Computed values

DFT-r2SCAN gives the (112̄0) hexagonal WMo₂CrN₄ surface (P6̄m2) (5.6 Å thick film) an average nearest-neighbor distance of 2.008 angstrom, a slab thickness d between the centres of the outermost atoms of 4.117 angstrom and a min. internuclear distance of 1.923 angstrom. DFT-r2SCAN gives the (101) tetragonal Ti₃Ru₂ surface (P4/mmm) (6.0 Å thick film) an average nearest-neighbor distance of 2.495 angstrom, a slab thickness d between the centres of the outermost atoms of 5.471 angstrom and a min. internuclear distance of 2.448 angstrom. DFT-PBEsol predicts that a (101) film of ZrCo₂Ni₄ (~11 Å thick, indexed on the ordered crystal's axes, outermost Ni replaced by Pt) has an average nearest-neighbor distance of 2.358 angstrom, a geometric thickness (center to center of the outermost atoms) of 9.875 angstrom and a nearest-neighbour separation between a substitutional atom and the host film of 2.389 angstrom. DFT-r2SCAN predicts that the (001) surface of CoGe (Pnma) (6.0 Å film) has an average nearest-neighbor distance of 2.313 angstrom, a slab thickness d between the centres of the outermost atoms of 5.136 angstrom and a min. internuclear distance of 2.301 angstrom. DFT-HSE06 predicts that the (11-20) surface of GaBN2 (P3m1) (5.7 Å film) has an average nearest-neighbor distance of 1.550 angstrom, a slab thickness d between the centres of the outermost atoms of 4.750 angstrom and a min. internuclear distance of 1.443 angstrom. DFT-r2SCAN predicts that the (001) orthorhombic Pd₂B surface (Pnnm) (7.8 Å thick film) has an average nearest-neighbor distance of 2.072 angstrom, a slab thickness d between the centres of the outermost atoms of 6.115 angstrom and a min. internuclear distance of 2.043 angstrom. DFT-r2SCAN gives the (001) orthorhombic MnFeB₃ surface (Cmcm) (7.4 Å thick film) an average nearest-neighbor distance of 1.893 angstrom, a slab thickness d between the centres of the outermost atoms of 6.015 angstrom and a min. internuclear distance of 1.658 angstrom. DFT-r2SCAN predicts that the (101̄0) hexagonal Ca₂Ag surface (P6̄2m) (14.1 Å thick film) has an average nearest-neighbor distance of 3.102 angstrom, a slab thickness d between the centres of the outermost atoms of 12.72 angstrom and a min. internuclear distance of 2.931 angstrom.